{"formula": "gaseous Ti(CF3)(OMe)3⁻", "case": "doublet, anion of: trimethoxo(trifluoromethyl)titanium", "xc": "ωB97X-D3(BJ)", "max. bond angle O-Ti-O [°]": 122}
{"formula": "Ge (germanium)", "case": "C–N complex (C_Ge–N_Ge), at the measured lattice, charge -3, atom: C with 1 N at 1.24 Å and 2 Ge at 2.05 to 2.10 Å, part of the defect", "xc": "HSE06 ΔSCF on r2SCAN geometries", "remark": "such values missed their lab check; one k-point can split like atoms by about 0.3 eV", "C 1s core-level shift with respect to C_Ge in the 0 charge state [eV]": 0.18}
{"formula": "amorphous In-Ga-Zn oxide (In:Ga:Zn = 2:1:1)", "case": "O atom (neighbours Ga at 1.90 Å (which has 4 O), In at 2.06 Å (4 O), In at 2.14 Å (6 O); 2.94 Å from the defect) at an O vacancy holding one H (charge +1; as H on metal; the missing O was bonded to 1 In, 1 Ga and 1 Zn; nearest metals Ga at 1.8 Å, In at 2.3 Å, Zn at 2.6 Å, Ga at 3.3 Å and Zn at 3.5 Å)", "xc": "HSE06 ΔSCF on r2SCAN geometries", "remark": "not checked against measurements; a learned potential made the glass; without the cell's charged background, about 0.2 eV higher per unit of positive charge", "O 1s XPS binding energy shift vs. the mean over O atoms in the defect-free film [eV]": 0.12}
{"formula": "amorphous Al2O3 film surface with an areal OH density of 7.2/nm²", "case": "reaction [C5H7O2]* + Mo(C6H6)2 → [C5H7O2]Mo(C6H6)* + C6H6 at a full inhibitor layer of acetylacetone (enol) (bound by Hacac + OH* → C5H7O2* + H2O; 3.6 per nm²), less one molecule per cell,, 1.11 nm² supercell", "xc": "r2SCAN+rVV10", "remark": "not checked against measurements; a structure isn't fully relaxed; one patch of a glass that a learned potential made; the slab has a lower form", "E(adsorbed products) − E(separated reactants) [eV]": 0.47, "energy of the separated products relative to the separated reactants [eV]": 0.78}
{"formula": "cyclo[CH(SiCl3)CHCHCHCH] adsorbed on Si-terminated Mo3Si(110)", "xc": "rev-vdW-DF2", "remark": "this method missed its lab check", "energy of adsorption (negative = exothermic) [eV]": -0.83, "E_form using HCl, SiH4, CH4 and H2 gases as references [eV]": 2.61}
{"formula": "aqueous Si-O scission with HF2⁻ as the etching species (Si(OSiH3)F2-OSiH3 cluster for SiO2)", "case": "plus 3 explicit H2O, etchant conc. 1 M, proceeding associatively", "xc": "ωB97M-V/C-PCM//B3LYP-D4", "remark": "this method missed its lab check; in ωB97M-V/SMD it lies below a neighboring minimum, so is no barrier from that side", "free energy of the Si–F bond-forming transition state TS1 relative to the isolated reactants at 25 °C [kJ mol⁻¹]": 29.5}
{"formula": "the reaction Ru(acac)* + H* → Ru* + Hacac* on Ru(10-11)", "case": "Hacac: acetylacetone (enol), acac: acetylacetonate", "xc": "rev-vdW-DF2", "remark": "this method puts whole depositions too far uphill; close to its periodic image, so may depend on the cell's size", "reaction energy with each species adsorbed separately [eV]": 0.58}
{"formula": "diffusion of the Co self-interstitial along the Σ11 (113)[1-10] symmetric tilt grain boundary in fluorite CoSi2", "xc": "RPBE", "remark": "not checked against measurements", "segregation energy relative to the same defect in bulk CoSi2 (negative = favourable) [eV]": 0.06}
{"formula": "Si (elemental silicon)", "case": "Cd at a substitutional site, charge -1, spin 1/2, about Cs symmetry, nucleus: Si with 4 Si at 2.35 to 2.36 Å, 3.72 Å from the atom with the most spin", "xc": "HSE06", "remark": "sensitive to the k-mesh", "Voronoi atomic spin population ρ [electrons]": 0.031, "l = 0 projected spin population in the atom's PAW sphere [electrons]": 0.002, "p contribution to the site's PAW-sphere spin magnetisation [electrons]": 0.013, "d-orbital spin population in the atom's PAW sphere [electrons]": 0.001}
{"formula": "gaseous [CuI]2", "case": "name: copper monoiodide dimer", "xc": "CCSD(T)//ωB97X-D3(BJ)", "remark": "not checked against measurements", "adiabatic IP [eV]": 8.75, "adiabatic EA (anion rearranges during geometry optimization) [eV]": 1.42}
{"formula": "uncovered (111) face of aluminum", "case": "F atom (bonded to 2 Al of the surface) of the adsorbed product of the step MoF6 → MoF5* + F*, adsorption density 0.91 nm⁻²", "xc": "r2SCAN+rVV10", "remark": "the product may have lower forms", "minimum F–Al bond distance to the substrate [Å]": 1.82, "max. F-Al bond length (adsorbate-substrate) [Å]": 1.90, "height above the topmost non-hydrogen atom of the adsorbate-free surface [Å]": 1.4}
{"formula": "CS + O⁻ channel of DEA to gaseous COS", "xc": "ωB97M-V//ωB97X-D3(BJ)", "remark": "not checked against measurements", "thermochemical threshold at 0 K [eV]": 5.51}
{"formula": "bare bixbyite In2O3(111) surface", "case": "reaction In* + 3 HCl(g) + NMe3(g) → In vacancy holding 3 H + InCl3(NMe3)(g) at a top In atom (originally bonded to 5 O), 1.78 nm² surface cell", "xc": "HSE06-D3(BJ)//r2SCAN+rVV10", "remark": "not checked against measurements; the last uptake includes an O atom's return to its site", "ΔE_rxn per atom removed (overall reaction) [eV]": -2.99}
{"formula": "lanthanum–gadolinium co-doped tetragonal ZrO2 (P42/nmc), on 6.25% and 6.25% of cation sites respectively, with 3.12% of O sites vacant as compensation", "case": "fully relaxed Zr28La2Gd2O62 supercell, one special quasi-random structure", "xc": "HSE06 on r2SCAN+rVV10 geometries", "remark": "the same calculation in r2SCAN+rVV10 missed its lab check; the polar phase is strongly distorted", "energy relative to the polar o-phase (Pca2_1) [meV per formula unit]": -27.3}
{"formula": "[Al(C4H4O4)(H2O)5]⁺ dissolved in water", "case": "octahedral, singlet, ligand bound by 1 carboxyl O; ligand, in any protonation state: succinate", "xc": "B3LYP-D4/C-PCM with no outer waters", "oxygen–hydrogen bond length for the most positive hydrogen [Å]": 0.972, "zero-point energy [kJ mol⁻¹]": 555.2, "number of atoms directly bonded to the aluminum atom": 6}
{"formula": "an O vacancy near the interface of amorphous HfO2 on monolayer WS2", "case": "1.1 Å into the amorphous HfO2 from interface 1, at a site bonded to 2 Hf", "xc": "r2SCAN+rVV10", "remark": "one site in one model; one charge is only metastable; the defect moves or rebonds away from this site; a lower structure may be missing; the same calculation in HSE06 missed its lab check", "CTL (+2/+1) referenced to the VBM of single-layer WS2 [eV]": 3.07}
{"formula": "w-Zn0.67Mg0.33O:Be with Be at 16.7% of cation sites", "case": "fully relaxed, one Zn24Mg16Be8O48 SQS, uniform switching through the layered hexagonal (P6_3/mmc) structure", "xc": "PBEsol", "remark": "the same calculation in r2SCAN+rVV10 missed its lab check; real films switch at far lower fields", "intrinsic switching field from the maximum slope of the energy path, forward [MV/cm]": 16.5, "intrinsic coercive field from the maximum slope of the switching path, backward [MV/cm]": 16.5}
{"formula": "HfO2 (hafnium dioxide)", "sg": "Pca21", "case": "Si substitutional on Hf, charge -1, spin 1/2, about C1 symmetry, nucleus: O with 1 Si at 1.68 Å and 2 Hf at 2.17 to 2.22 Å, 1.68 Å from the atom with the most spin", "xc": "PBEsol on HSE06 geometries", "remark": "the electron may be partly the host's own; the sign means little, as η is near 1", "eQV_zz/h at the ¹⁷O nucleus [MHz]": 3.01}
{"formula": "clean (0001) facet of Co", "case": "reaction MoO2Br2 → MoOBr2* + O*, 0.84 nm² supercell", "xc": "RPBE//r2SCAN+rVV10", "remark": "not checked against measurements", "reaction energy from the separated reactants to the adsorbed products, with the surface annealed [eV]": -0.30}
{"formula": "Zr5AgSb3", "sg": "P63/mcm", "case": "r2SCAN structure", "xc": "r2SCAN + spin-orbit coupling + Boltzmann transport with a constant mean free path", "remark": "not checked against measurements", "[ρ(B) − ρ(0)]/ρ(0) (orbital, B ⊥ J, mean of three axes, Bλ = 100 T nm) [%]": 3.3, "[ρ(B) − ρ(0)]/ρ(0) (orbital, B ⊥ J, mean of three axes, Bλ = 1000 T nm) [%]": 66, "relative resistivity change from orbital motion in a longitudinal magnetic field, averaged over three axes at Bℓ = 100 T nm [%]": 1.3, "relative resistivity change from orbital motion in a longitudinal magnetic field, averaged over three axes at Bℓ = 1000 T nm [%]": 20}
{"formula": "a-InGaZnO4 (low density, 5.53 g/cc)", "case": "O atom (bonded to 3 In and 1 Ga at 1.95 to 2.19 Å), melt-quench model no. 3, without defects", "xc": "r2SCAN with semicore states", "remark": "such values missed their lab check; a learned potential made the glass", "¹⁷O quadrupole coupling C_Q (eQV_zz/h) [MHz]": -2.40}
{"formula": "AlHMe2 adsorbed on bare NiSi(010), in the setting Pnma, whose b is the shortest axis", "case": "undissociated, 0.89 molecules/nm²", "xc": "r2SCAN+rVV10", "remark": "partly dissociated, with a bond stretched by over 18%; the thin slab distorts; the surface is metastable, as it has a lower form; at best metastable, as a reacted form is lower in r2SCAN+rVV10", "net Bader charge of the adsorbate [e]": -0.04, "adsorbate-induced work-function shift, Δφ [eV]": -0.19}
{"formula": "wurtzite Zn0.67Mg0.33O with Hf on 4.17% of the cation sites and compensating vacancies on 4.17% of the cation sites", "case": "stress-free, one quasi-random Zn28Mg16Hf2O48 cell, single domain", "xc": "r2SCAN+rVV10", "frozen-ion piezoelectric constant e33 [C/m2]": -0.35, "ion-relaxation contribution to e33 [C/m2]": 2.24, "clamped-ion C33 [GPa]": 273}
{"formula": "monolayer H-MoTe2 on a polar monolayer of CuInP2S6", "case": "√3×√3 on 1×1 cells, rotated by 30°, the polar layer strained to fit, the polar layer's dipole away from H-MoTe2, which lies on its side without the Cu", "xc": "rev-vdW-DF2", "remark": "not checked against measurements", "binding energy per area between adjacent layers [meV/Å²]": 19.87, "spacing of the atomic planes bounding the van der Waals gap [Å]": 3.290, "electrostatic potential step ΔV (upper minus lower vacuum) [V]": -0.339}
{"formula": "H-passivated Si0.75Ge0.25(001)-2×1, except at the reaction site, pseudomorphic to Si with −1.0% in-plane strain", "case": "reaction Si2H6(g) → SiH3* + SiH3* (dissociative adsorption) at the two atoms of one dimer (bare Ge and bare Ge), 2.36 nm² surface cell", "xc": "RPBE//r2SCAN+rVV10", "remark": "r2SCAN+rVV10 missed its lab check on barriers; one random arrangement of the alloy", "ΔE‡ (from the adsorbed state) [eV]": 0.65, "transition-state energy relative to the separated reactants [eV]": 0.86, "reverse barrier [eV]": 2.13, "overall kinetic barrier (largest cumulative energy climb between any state and a later one) [eV]": 0.86}
{"formula": "the reaction AlH3F* → AlH3* + F* on Al/Rh-terminated RhAl(110)", "xc": "rev-vdW-DF2", "remark": "this method missed its lab check", "activation energy from the adsorbed reactant [eV]": 1.20}
{"formula": "PbOCl + Cl⁺ + 2e⁻ channel in the electron ionization of gas-phase PbOCl2", "xc": "B2GP-PLYP-D3(BJ)//ωB97X-D3(BJ)", "remark": "not checked against measurements", "thermochemical threshold at 0 K [eV]": 14.54}
{"formula": "unsupported 6-cation-layer slab model of the (100) surface of cubic fluorite CeO2 (Fm-3m)", "case": "1 H2O adsorbed on each surface per 29 Å² cell", "xc": "PBEsol on r2SCAN+rVV10 geometries", "remark": "the same calculation in r2SCAN+rVV10 missed its lab check", "specific surface energy (mean of both faces, relative to the crystal and free H2O at 0 K) [J m⁻²]": 0.75, "energy of adsorption on the initially bare film, per H2O (negative when energetically favoured) [eV]": -1.627}
{"formula": "initially bare (10-10)-oriented AlN after a surface uptake of 3.2 × 10¹⁴ HCl/cm²", "case": "0.93 nm² surface cell", "xc": "rev-vdW-DF2//r2SCAN+rVV10", "ΔV_vac relative to the unmodified surface, referenced to the bulk-like potential in the slab interior [eV]": 1.28}
{"formula": "hydrolytic cleavage of the Si-Si bond of Si(OH)3-SiH3 in liquid water (cluster model for Si)", "case": "associative route in pure H₂O, 4 explicit waters in addition to the reactants", "xc": "LC-ωPBE-D3(BJ)/SMD//B3LYP-D4", "remark": "this method missed its lab check; in ωB97M-V/SMD it lies below a neighboring minimum, so is no barrier from that side", "free energy of the Si–O bond-forming transition state TS1 relative to the isolated reactants at 25 °C [kJ mol⁻¹]": 58.1}
{"formula": "F2 on unpassivated InP(110)", "case": "coverage 0.68 per nm², reacted: split into F (on P) and F (on In), 1 F-F bond opened", "xc": "RPBE-D3//r2SCAN+rVV10", "remark": "the same calculation in r2SCAN+rVV10 missed its lab check", "reactive adsorption energy E_ads vs. gas-phase adsorbate (more negative = stronger binding) [eV]": -5.78}
{"formula": "sellaite (magnesium difluoride)", "case": "As interstitial defect, best-case growth conditions for incorporation, μ_As = 0 eV with the elemental standard state as zero", "xc": "r2SCAN with HSE06 band edges", "remark": "a lower state may be missing; not checked against measurements", "formation energy E_f of the defect with charge +1 for a Fermi level at the top of the valence band [eV]": 1.38, "formation energy E_f of the defect with charge 0 for a Fermi level at the top of the valence band [eV]": 7.66, "formation energy E_f of the defect with charge -1 for a Fermi level at the top of the valence band [eV]": 14.53, "formation energy E_f of the defect with charge -2 for a Fermi level at the top of the valence band [eV]": 22.37, "formation energy with the Fermi level at midgap [eV]": 6.11}